Compound  Space group  Theory  Remark  Relative energy vs. the P41212 polymorph [meV atom⁻¹]
stishovite (silicon(IV) oxide)  P42/mnm, tetragonal  LDA  doubtful: it includes the strain energy of another functional's geometry  -0.47